First-principles data

A substitutional Li dopant in face-centered cubic silver (1-in-27 replacement) was studied in GGA-PBE, where its density of states within about 0.4 eV of the Fermi energy equals 0.305 states/eV per atom.